| Compound | Case | Functional | Remark | Formation energy (reference phases: Ru(s), CH4(g), H2O(g), H2(g)) [eV] |
|---|---|---|---|---|
| Ru(acac)2 adsorbed on Si-precovered Ru(0001) (15.7 Si/nm²) | 1.59 nm² cell, acac: acetylacetonate | r²SCAN+rVV10//rev-vdW-DF2 | the same calculation in rev-vdW-DF2 missed its lab check on clean surfaces; the search may have missed a lower arrangement of the layer | 9.11 |